Simulation summary

r2SCAN predicts that the interface of Al0.25Ga0.75N on GaN(0001) has a valence band offset (Al0.25Ga0.75N less GaN) of -0.21 eV and a conduction band offset (Al0.25Ga0.75N less GaN) of 0.32 eV.
r2SCAN gives the interface between Al0.5Ga0.5As and the GaAs(001) substrate a valence band offset (Al0.5Ga0.5As less GaAs) of -0.25 eV and a conduction band offset (Al0.5Ga0.5As less GaAs) of 0.26 eV.
HSE06 predicts that the interface between In0.25Ga0.75N and the GaN(0001) substrate has a valence band offset (In0.25Ga0.75N less GaN) of 0.21 eV and a conduction band offset (In0.25Ga0.75N less GaN) of -0.60 eV.
HSE06 predicts that the interface of β-Si3N4 on Si(111) (remark: an idealized interface; this method failed its lab check) has a valence band offset (Si3N4 less Si) of -1.31 eV and a conduction band offset (Si3N4 less Si) of 3.44 eV.
HSE06 gives the interface between In0.5Ga0.5As and the InP(001) substrate a valence band offset (In0.5Ga0.5As less InP) of 0.40 eV and a conduction band offset (In0.5Ga0.5As less InP) of -0.36 eV.
HSE06 predicts that the interface of germanium grown on (110) silicon has a valence band offset (Ge less Si) of 0.91 eV and a conduction band offset (Ge less Si) of -0.01 eV.
HSE06 gives the interface of AlAs on GaAs(001) a valence band offset (AlAs less GaAs) of -0.50 eV and a conduction band offset (AlAs less GaAs) of 0.22 eV.